| formula | space group | method | Sn-s weight at the VB edge [%] |
|---|---|---|---|
| InSn2Br5 | I4/mcm | r2SCAN+rVV10 | 14 |